baddeleyite (ZrO₂), ruthenium substituting for zirconium, charge +1, spin 3/2, about C1 symmetry, nucleus: Zr with 7 O at 2.04 to 2.25 Å, 3.2 Å from the atom with the most spin / DD-PBE0 on HSE06 geometries (remark: hardly checked against measurements for such a metal; the isotropic part is numerically unsure by about 3 MHz; the isotropic part lacks core polarization) / isotropic ⁹¹Zr HFCC: -7.28 MHz
S/Rh(111) with 12.1 S atoms nm⁻² adsorbed on the originally clean surface, lateral cell area of 0.75 nm² / r²SCAN+rVV10 (remark: a rebuilt layer, which a real surface needn't reach; from a provisional projection; r2SCAN+rVV10's magnetism here may be an artefact) / ICOHP_avg before modification (unbroken backbonds to Rh neighbors, lifted surface Rh coordinated to 4 added S): -1.31 eV / average ICOHP of the intact back bonds to Rh after modification, for a lifted surface Rh atom bonded to 4 added S: -0.50 eV
Zn4SeS3 (space group P-43m), B on Se's site, an ordered alloy / r²SCAN with HSE06 band edges (remark: a charge may not be stable; such peaks were too low in GaN) / luminescence peak if a centre of charge 0 captures an electron radiatively: 0.63 eV
the reaction Ru(C2H5)Cp(CO)2* → Ru(C2H5)(CO)2* + (Cp)* on Ru(0001) precovered with 10.1 H per nm², 1.59 nm² cell / rev-vdW-DF2 (remark: the barrier may be too high, as the path starts above the reactants' lowest state; the search may have missed a lower arrangement of the layer; DFT didn't follow the whole path) / Ru–C distance in the transition state, breaking bond: 2.17 Å / ν_imag of the transition state (magnitude, slab frozen): 20 cm⁻¹ / q_Bader(ads) at the TS: -0.72 e / ZPE(TS) − ZPE(reactant state): -0.06 eV
free-standing (100) slab of nonpolar orthorhombic (Pbcn) Hf₀.₅Zr₀.₅O₂ with 6 cation layers, indices based on a 4.9 × 5.7 × 5.2 Å unit cell, layered Hf/Zr ordering, 1 adsorbed HF per face, 30 Å² surface cell / r²SCAN+rVV10 (remark: not checked against measurements) / average bond length d_avg of F at the surface (cation coordination number 1): 1.96 Å / mean QTAIM charge of surface fluorine bonded to 1 cation: -0.75 e / mean bond distance from surface O to its 2 nearest-neighbor cations: 1.96 Å / mean Bader charge qB of μ_2-O at the surface: -1.20 e / mean bond distance from surface O to its 3 nearest-neighbor cations: 2.11 Å / mean Bader charge qB of μ_3-O at the surface: -1.34 e
alpha-Al2O3 (space group R-3c), Ca on Al's site next to Y on Al's site, charge 0, spin 1/2, about C1 symmetry, nucleus: O with 4 Al at 1.85 to 1.99 Å, 2.54 Å from the atom with the most spin / HSE06 / isotropic ¹⁷O hyperfine constant A_iso: -7.20 MHz / anisotropic ¹⁷O hyperfine coupling constant b (A∥ = a + 2b): -9.02 MHz / CQ(¹⁷O): 1.84 MHz / asymmetry parameter of the electric-field-gradient (EFG) tensor: 0.71 / integrated spin magnetization in the atom's Voronoi volume: 0.049 electrons / PAW-sphere s spin population of the atom: 0.001 electrons
interstitial gallium near the interface between amorphous SiO₂ and amorphous InGaZnO₄ in model 2, 2.3 Å into the amorphous SiO2 from interface 2, bonded to 5 O at charge +3, bonded to 1 O at charge +1, Fermi level at the VBM of amorphous InGaZnO4, against α-Ga / HSE06 (remark: one site in one model; not converged with the cell's size; an unsure charge correction; its depth differs with its charge; a hybrid's energy for a metal is a doubtful reference; not checked against measurements) / formation energy (q = +3): -7.91 eV
dissociation of adsorbed HCOOH into adsorbed HCOO and H on PF₃-precovered Mo(110) (3.6 PF₃ per nm²), simulation cell of 1.12 nm² in the surface plane / harmonic transition-state theory on optB88-vdW//rev-vdW-DF2 (remark: the same calculation in rev-vdW-DF2 missed its lab check on clean surfaces' barriers) / log10(k1/s⁻¹), forward step, T = 200 °C: 6.8 / log10(k1/s⁻¹), forward step, T = 300 °C: 7.9 / log10(k1/s⁻¹), forward step, T = 400 °C: 8.8 / log10 kb (s⁻¹ per site, unit coverages) at 300 °C: -2.3
HCl adsorbate on RuSi(110) in the CsCl structure, terminated by both Ru and Si, carrying 8.2 preadsorbed Cl per nm², simulation cell of 0.97 nm² in the surface plane / rev-vdW-DF2 (remark: this method missed its lab check on clean surfaces; the surface itself rearranges; the layer has a lower arrangement that the search missed; the search may have missed a lower arrangement of the layer; it binds differently on the clean surface) / weakening of adsorption relative to the clean surface (positive if weaker): 0.02 eV
a-HfO₂ between two TiN(001) contacts, Hf atom (bonded to 1 H at 1.99 Å, 5 O at 2.07 to 2.31 Å and 1 N at 2.34 Å; bonded to the added H; 2.4 Å into the amorphous HfO2 from the electrode's outer plane) at interstitial H (1.6 Å into the amorphous HfO2 from the electrode's outer plane) in a stack / LAK ΔSCF on r²SCAN geometries (remark: atoms' shifts narrowly missed their lab check; one small model of the interface; the stack has a lower, rebuilt form; includes a wider rearrangement of the stack; atoms move off their sites; without the defect, a final state screened by an electron from the metal, up to 1 eV under the poorly screened one; a final state screened by an electron from the metal, up to 1 eV under the poorly screened one; the frozen core made Hf's shifts 21% too large in test molecules) / EB(Hf 4f, with defect) − EB(Hf 4f, same atom without defect): 0.44 eV
wurtzite GaN, calcium–scandium complex (Ca_{Ga}–Sc_{Ga}), charge +1, spin 1, about Cs symmetry, nucleus: Ga with 4 N at 1.91 to 1.99 Å, 1.99 Å from the atom with the most spin, mean of 2 alike / HSE06 / CQ(⁶⁹Ga): 26.1 MHz / asymmetry parameter of the electric-field-gradient (EFG) tensor: 0.59 / integrated spin magnetization in the atom's Voronoi volume: -0.005 electrons / PAW-sphere s spin population of the atom: -0.005 electrons / site-projected net spin of p character (PAW sphere): -0.010 electrons / integrated d spin density inside the atomic PAW sphere: 0.008 electrons
clean Ir(111), ordered monolayer of the alkyne C8H6 (R-C≡CH → RCC* + ½ H2, R = phenyl), molecular coverage 5.24 nm⁻², 2 per periodic cell / rev-vdW-DF2 (remark: not checked against measurements; a thicker slab probably binds a little more strongly) / ΔE_rxn per molecule (vs uncoated surface + gas, negative if favourable): -1.80 eV / ΔE_rxn per unit area (vs uncoated surface + gas, negative if exothermic): -9.5 eV/nm²